| Crystal | Theory | Remark | Segregation energy from the energetically most favorable site in bulk ruthenium (negative if exothermic) [eV] |
|---|---|---|---|
| grain-boundary diffusion of O along the (11-24)[1-100] symmetric tilt boundary of hcp Ru | GGA-PBEsol | the same calculation in r2SCAN missed its lab check | -2.09 |